Calculated properties

formula & symmetry & method & calculated bandgap [eV] \\
\hline
ordered Cd0.75Hg0.25Se & R3m & HSE06 & 0.9 \\